| Formula | Case | Method | Ge-Si internuclear distance across the new bond in the optimized product structure [Å] | Ge-H internuclear distance across the new bond in the optimized product structure [Å] |
|---|---|---|---|---|
| H-covered Si(001)-2×1, strained by +1.5% in its plane | reaction GeH4(g) + H* → GeH3* + H2(g) (exchange with a surface group; the molecule's Ge atom gives one of its own H atoms to the leaving group, and takes the surface's) at a surface Si atom, 2.44 nm² cell | r²SCAN+rVV10 | 2.37 | 1.53 |